{"compound": "Cu2Ga2SeS3", "space_group": "C2", "method": "r2SCAN", "density [g/cm³]": 4.737, "mean distance to the nearest neighbour [Å]": 2.304, "lattice constant a [Å]": 11.93, "lattice constant b [Å]": 5.380, "lattice constant c [Å]": 5.400, "β of the conventional cell [°]": 116.7}
{"compound": "CsKCd2Cl4Br2", "space_group": "I4/mmm", "method": "r2SCAN", "density [g/cm³]": 3.841, "mean distance to the nearest neighbour [Å]": 2.861, "lattice constant a [Å]": 7.400, "lattice constant c [Å]": 11.03, "mean distance from Cs to its 12 nearest neighbours [Å]": 3.767, "mean distance from K to its 12 nearest neighbours [Å]": 3.767}
{"compound": "MgZn2S3", "space_group": "P3m1", "method": "PBEsol", "density [g/cm³]": 3.424, "mean distance to the nearest neighbour [Å]": 2.338, "lattice constant a [Å]": 3.852, "lattice constant c [Å]": 9.482, "mean distance from the S site to its 4 nearest neighbours [Å]": 2.363}
{"compound": "CuHg2ScSe4", "space_group": "I-4", "method": "r2SCAN", "density [g/cm³]": 6.420, "mean distance to the nearest neighbour [Å]": 2.503, "lattice constant a [Å]": 5.994, "lattice constant c [Å]": 11.89, "mean distance from the Sc site to its 4 nearest neighbours [Å]": 2.585}
{"compound": "HgPbSn2Te4", "space_group": "P2/m", "method": "r2SCAN", "density [g/cm³]": 7.520, "mean distance to the nearest neighbour [Å]": 3.139, "lattice constant a [Å]": 7.790, "lattice constant b [Å]": 4.470, "lattice constant c [Å]": 7.817, "β of the conventional cell [°]": 110.4}
{"compound": "Cs2CdSnBr6", "space_group": "Fm-3m", "method": "HSE06", "density [g/cm³]": 4.343, "mean distance to the nearest neighbour [Å]": 3.051, "lattice constant a [Å]": 11.43, "mean distance from the Br site to its 2 nearest neighbours [Å]": 2.857}
{"compound": "InAs (indium arsenide)", "space_group": "Pa-3", "method": "r2SCAN", "density [g/cm³]": 6.038, "mean distance to the nearest neighbour [Å]": 2.617, "lattice constant a [Å]": 7.474, "mean distance from the In site to its 4 nearest neighbours [Å]": 2.674, "experiment": "InAs (sphalerite, F-43m): density 5.66 g/cm³"}
{"compound": "NaMgLaAg", "space_group": "F-43m", "method": "r2SCAN", "density [g/cm³]": 4.531, "mean distance to the nearest neighbour [Å]": 3.271, "lattice constant a [Å]": 7.554, "mean distance from the Na site to its 8 nearest neighbours [Å]": 3.271}
{"compound": "ZrAuLi2", "space_group": "Pmm2", "method": "r2SCAN", "density [g/cm³]": 6.846, "mean distance to the nearest neighbour [Å]": 2.764, "lattice constant a [Å]": 2.958, "lattice constant b [Å]": 3.446, "lattice constant c [Å]": 7.186, "mean distance from the Li site to its 12 nearest neighbours [Å]": 2.960}
{"compound": "Pt4AlGe3", "space_group": "Pm", "method": "PBEsol", "density [g/cm³]": 13.36, "mean distance to the nearest neighbour [Å]": 2.485, "lattice constant a [Å]": 5.658, "lattice constant b [Å]": 3.685, "lattice constant c [Å]": 6.111, "β of the conventional cell [°]": 90.14}
{"compound": "Ti4TaCo5", "space_group": "P4/mmm", "method": "PBEsol", "density [g/cm³]": 8.638, "mean distance to the nearest neighbour [Å]": 2.522, "lattice constant a [Å]": 2.891, "lattice constant c [Å]": 15.35, "mean distance from the Ta site to its 14 nearest neighbours [Å]": 2.831}
{"compound": "Hf2Zr2GeSi", "space_group": "C2", "method": "r2SCAN", "density [g/cm³]": 9.180, "mean distance to the nearest neighbour [Å]": 2.763, "lattice constant a [Å]": 8.470, "lattice constant b [Å]": 6.615, "lattice constant c [Å]": 5.292, "β of the conventional cell [°]": 128.7}